Simulation summary

the sublimation 1/2 In2(C8H18As)2(Et)4(s) → InAsC12H28(g) (C8H18As has SMILES CC(C)(C)[As-]C(C)(C)C), molecular crystal, space group P2/c, 2 formula units per primitive cell by rev-vdW-DF2 (remark: this method missed its lab check on differences between like compounds) -> zero-point energy contribution to the sublimation enthalpy -5.4 kJ mol⁻¹
Pt(111) with no preadsorbed species, band of the Mo-O stretch of O bonded to Mo (one mode per cell) at the reacting site after the step MoO2Cl2 → MoO2Cl* + Cl*, 1.1 nm² per periodic cell by rev-vdW-DF2 (remark: such values missed their lab check in r2SCAN+rVV10; the product may have lower forms) -> vibrational frequency in the harmonic approximation 964 cm^-1
tetragonal Ta₂Si (I4/mcm, no. 140), freestanding 0.39-nm-thick (101)-oriented thin film, slab of 6 atomic planes cleaved to leave Ta 0.34 Å above the underlying Si plane on each face, conduction along [1-1-1] at 300 K by PBEsol + non-self-consistent spin-orbit coupling on rescaled r2SCAN geometries (remark: not checked against measurements) -> ballistic-limit G/W 2.28 G₀/nm, ballistic conductance per unit cross-sectional area 0.454 ×10¹⁵ S/m², ballistic conductance per unit area relative to bulk 1.54, relative conductivity σ/σ_bulk (constant-τ approximation, same τ for both) 1.14
monoclinic HfO2 (P21/c), Sc on Hf's site next to Zr on Hf's site, charge 0, spin 1/2, about C1 symmetry, nucleus: Zr with 7 O at 2.02 to 2.28 Å, part of the defect, 3.77 Å from the atom with the most spin by HSE06 (remark: the isotropic part is numerically unsure by about 3 MHz; the isotropic part lacks core polarization) -> a_iso(⁹¹Zr) 0.42 MHz
beta-Ga₂O₃ (C2/m, no. 12), complex formed by a Li dopant on a Ga site and a H interstitial defect, charge 0, spin 1/2, on the Ga site with 4 O at a mean 1.84 Å, about C1 symmetry, nucleus: Li with 4 O at 1.79 to 2.01 Å, part of the defect, 1.9 Å from the atom with the most spin by PBEsol on HSE06 geometries -> isotropic HFCC of ⁷Li -2.52 MHz, lithium-7 axial hyperfine parameter (A∥ − a_iso)/2 2.07 MHz, atomic spin population (Voronoi partitioning) -0.002 electrons
orthorhombic IrSi (Pnma, no. 62), Cd diffusion via vacancies, replacing silicon, paired with a silicon vacancy, b the shortest and c the longest axis by r2SCAN (remark: this method missed its lab check; an upper bound) -> activation energy for diffusion with a frozen-in vacancy concentration 0.93 eV
SiCl₄ adsorbed on Si-terminated Mo₃Si(110) precovered with 7.4 Cl per nm², slab cell with a surface area of 1.35 nm² by r2SCAN+rVV10//rev-vdW-DF2 (remark: the same calculation in rev-vdW-DF2 missed its lab check on clean surfaces) -> Ead (negative = bound) -0.37 eV, shift in adsorption energy vs. the clean surface (positive if weaker) 0.10 eV
amorphous oxide of Ga and Zn in the atomic ratio 1:5, Zn atom (bonded to 4 O at 1.86 to 2.22 Å), defect-free, melt-quenched sample 5 by LAK on r2SCAN geometries (remark: such values missed their lab check; a learned potential made the glass) -> zinc-67 quadrupolar coupling C_Q -40.8 MHz
In4AsP3 (P-43m), interstitial K, an ordered alloy, with the pure elements as reservoirs by r2SCAN+rVV10 with HSE06 band edges (remark: a lower state may be missing; not checked against measurements) -> ΔHf (EF = E_VBM + Eg/2) 1.06 eV, favored charge state for the Fermi level at the gap center 1 e
gaseous PbBr2, name: lead dibromide by binary-encounter-Bethe (BEB) theory on G0W0 levels//ωB97X-D3(BJ) (remark: not checked against measurements; too low, as an outer core shell is left out) -> total electron-impact ionization cross section Q_ion(70 eV) 13.4 Å², total electron-impact ionization cross section Q_ion(100 eV) 12.2 Å², total electron-impact ionization cross section Q_ion(200 eV) 8.82 Å², total electron-impact ionization cross section Q_ion(500 eV) 4.81 Å², total electron-impact ionization cross section Q_ion(1000 eV) 2.83 Å²
amorphous oxide of In and Ga in the atomic ratio 1:2, Ga atom (neighbours O at 1.91, 1.93, 1.94, 2.03, 2.09 and 2.20 Å; nearest metal Ga at 2.78 Å; 3.76 Å from the defect) at an O vacancy (charge +2; the missing O was bonded to 3 Ga; nearest metals Ga at 1.9 Å, Ga at 2.2 Å, Ga at 2.6 Å, In at 2.8 Å and Ga at 3.1 Å) by r2SCAN ΔSCF (remark: not checked against measurements; a learned potential made the glass; includes a lasting rearrangement of the glass; without the cell's charged background, about 0.2 eV higher per unit of positive charge) -> ΔEB(Ga 2p) with respect to the pristine-film Ga average -0.08 eV
Cu (Fm-3m), solute Co on the (111) surface, unreconstructed, with the B step (close-packed, with a triangular microfacet), on the vicinal (332) surface with terraces 11.7 Å wide, one Co per 7.6 Å of step, with Co in place of a step-edge Cu atom by LDA on rescaled PBEsol geometries -> μ(Co) 1.4 μB
polar o-Hf₀.₅Zr₀.₅O₂ co-doped on the cation sublattice with Sr (6.25%) and Ta (12.5%), zero external stress, single Hf₁₃Zr₁₃Ta₄Sr₂O₆₄ SQS cell, concerted ferroelectric switching by O migration across the cation layers via Pbcm by r2SCAN+rVV10 -> mean anion–cation relative displacement 0.766 Å, effective charge of an anion over its travel -2.01 e
a-InGaZnO₄ (6.9 OH/nm²), C atom (bonded to 3 H and N; C-N 1.48 Å; one of 2 alike) of intact adsorbed Hf(NEtMe)4, θ = 0.43 nm⁻² by HSE06 ΔSCF on r2SCAN+rVV10 geometries (remark: its lab check passed, but had no case like this; one small patch, and a learned potential made the glass; the surface is metastable, as it has a lower form; at best metastable, as a reacted form is lower) -> C 1s BE (vs. E_vac of the adsorbate-free surface, one-point calibration to experiment) 290.54 eV
interstitial H in amorphous In-Sn-Zn oxide (In:Sn:Zn = 4:1:1), 150-atom sample no. 6, Fermi level at the conduction band minimum, against ½H2 by r2SCAN (remark: a learned potential made the glass; not checked against measurements; the trap may ionise in a larger cell) -> energy of formation at the most favourable site as a hydroxyl group with two neighbouring trapped electrons (charge -1) 0.55 eV
Cl/WSi₂(112) (tetragonal, Si termination, N precoverage 7.2 nm⁻²), slab cell with a surface area of 1.24 nm² by rev-vdW-DF2 (remark: the surface itself rearranges) -> shortest Cl-Si distance (adsorbate Cl, surface Si) 2.07 Å